First-principles data

The He_i defect in Co6Al19 (C2/m) was studied in DFT-r2SCAN, where its relaxation volume of one He interstitial equals 5.5 Å³ and its ΔM_tot of the cell on adding one He atom equals 0.00 μ_B.
The He_i defect in Cu5Ge2 (Cmcm) was studied in DFT-r2SCAN (remark: with one Cu atom pushed out of its site), where its relaxation volume of one He interstitial equals 13.9 Å³.
Within DFT-r2SCAN, the He_i defect in Ag4Zn3Al2 (P-1) is found to have a relaxation volume of one He interstitial of 16.9 Å³ and a ΔM_tot of the cell on adding one He atom of 0.00 μ_B.